{"formula": "adsorbed MoO2I2 on Mo(110) with preadsorbed C at 8.9 atoms/nm²", "case": "1.12 nm² cell", "xc": "rev-vdW-DF2", "remark": "this method missed its lab check on clean surfaces; the surface itself rearranges; the layer rearranges into a higher form than its reference, and a lower one may exist; it may split as it lands; the layer has a lower arrangement that the search missed; may include a further rebuilding of the surface", "E_ads (negative if bound) [eV]": -6.85}